DFT results

Q: What does r2SCAN give for TaIr (P4/mmm)?
A: The formation energy from the elements is -0.65 eV atom⁻¹.